Simulation summary

Compound; Space group; Theory; Enthalpy of formation [eV per atom]
TiNbC2; I41/amd, no. 141; PBEsol; -0.82